Computed values

* RbNiMn2O6 (Cm): r²SCAN net magnetic moment 0.00 μB per atom